First-principles data

Task: estimate the r²SCAN result for interstitial O at the coincidence interface of RhAl(110) with O-terminated α-quartz SiO2(0001) (one solute atom per 1.25 nm², matched at 10:6 surface cells, rotated by 0°, SiO2 strained by 0.9% and -1.1%) (remark: not checked against measurements; an idealized interface, with no sites tried inside the SiO2; the partner has distorted; the conductor would break within itself first; the fracture surfaces are metastable; the bare oxygen-rich face may have a lower form).
Answer: ΔEFS of an interstitial solute, bulk RhAl site to RhAl fracture surface (negative if bound) -4.52 eV